At the vdW-DF3-opt1 level, fcc Pd (under uniaxial strain of +3.6% in the [110] direction, other dimensions fixed) shows a density of states within about 0.2 eV of the Fermi level of 2.298 states/eV per atom and a mean Fermi velocity of 2.810 10⁵ m/s.

According to DFT (PBEsol), RhCu2Al2 (No. 156) has a density of states within about 0.2 eV of the Fermi level of 0.421 states/eV per atom, a shear modulus (Hill average) of 50.48 GPa, a Young's modulus (Hill average) of 135.1 GPa, an elastic constant C11 of 214.0 GPa, an elastic constant C12 of 110.7 GPa and an elastic constant C13 of 81.44 GPa.

At the HSE06 hybrid DFT level, InCuSb (No. 216) (remark: doubtful) shows a density of states within about 0.2 eV of the Fermi level of 0.400 states/eV per atom and a mean Fermi velocity of 10.03 10⁵ m/s.

According to rVV10, ZrTa2Si2 (No. 127) has a density of states within about 0.2 eV of the Fermi level of 0.253 states/eV per atom.